Simulation summary

| crystal | space group | system | functional | result |
|---|---|---|---|---|
| Ba₁₆Hf₃Ti₁₂SiO₄₈ | R3m | spin-restricted | HSE06 | calculated band gap 4.11 eV |
| Ta₄C₃N | Pm3̄m | (100) surface | r2SCAN | adsorption energy of H by r2SCAN -0.35 eV; adsorption energy of N by r2SCAN -0.32 eV; adsorption energy of H less that of N by r2SCAN -0.024 eV |
| Eu₅Zr₃S₁₂ | P6̄2m | - | r2SCAN | density 5.06 g/cm³; energy above competing phases -45 meV/atom; cohesive energy 5.30 eV/atom; states at Fermi level 0.94 per eV per atom |
| TiNb₃O₆ | R3̄ | - | the study of doping limits (r2SCAN, against HSE06's band edges) | n-type doping limit below the conduction-band bottom -0.36 eV; p-type doping limit above the valence-band top -0.13 eV |
| TiBiH | P4/nmm | (001) surface | r2SCAN+D4 | surface energy 0.20 J/m2 |
| Ti₃V₂N₃ | I4/mmm | - | r2SCAN | volume 10.5 Å³/atom |
| Be15ZnSi16As32 | I-4 | - | r2SCANh | calculated band gap 1.76 eV |
| Ni4Si5 | P63/mmc | (10-13) surface, no spin | r2SCAN | surface energy 1.60 J/m2 |
| Ca₃SbBO₃ | P6₃/mmc | - | r2SCAN | formation energy -2.60 eV/atom |
| EuBN | Cmcm | - | r2SCAN | volume 13.2 Å³/atom |
| Cd₂SnO₄ | R3̄ | (0001) surface | r2SCAN | surface energy 0.77 J/m2 |
| Co2Al5 | P63/mmc | (0001) surface | RPBE | adsorption energy of H by RPBE -0.505 eV; adsorption energy of CO by RPBE -0.84 eV; adsorption energy of H less that of CO by RPBE 0.33 eV |